r²SCAN+rVV10 predicts that a surface Ti atom (bonded to 4 O, and to O of the adsorbate; 1.5 Å below the adsorbate-free surface's top heavy atom) beside the adsorbed product of the step OH* + EtOH → OEt* + H2O on hydroxylated anatase TiO2(001), with 4.7 terminal OH per nm² (coverage 0.78 per nm²) (remark: the real surface's full reconstruction is left out; the product may have lower forms) has a shortest Ti–O bond of 1.77 Å, a longest Ti–O bond length of 2.03 Å and a Ti(surface)-O(adsorbate) bond distance of 1.82 Å.